DFT results

At the r2SCAN+rVV10 level, Zn-doped monoclinic Hf0.5Zr0.5O2 (P21/c) with Zn on 3.12% of cation sites and charge-compensating vacancies on 1.56% of O sites (0% biaxial strain relative to the polar phase's (001) plane, lowest-energy orientation for this phase, one Zr16Hf15ZnO63 SQS cell) shows a mean Born effective charge of Zn of 2.45 e, a mean Born effective charge of Hf of 5.16 e, a mean Born effective charge of Zr of 5.23 e and a mean Born effective charge of O of -2.60 e.